Computed values

Calculations on orthorhombic Zn3Au [#25] with DFT (PBEsol) yield a density of states N(E) averaged over approximately EF ± 0.2 eV of 0.225 states/eV per atom, an average electron speed at the Fermi level of 12.00 10⁵ m/s, a VRH shear modulus G of 40.55 GPa, a Hill-averaged Young's modulus of 109.2 GPa, a VRH Poisson's ratio of 0.347 and a longitudinal sound velocity vl (polycrystalline) of 3.948 km s⁻¹.

With SCAN+rVV10, we obtain for hexagonal AcCsS2 [#194] a cell volume per atom of 34.3 A^3/atom.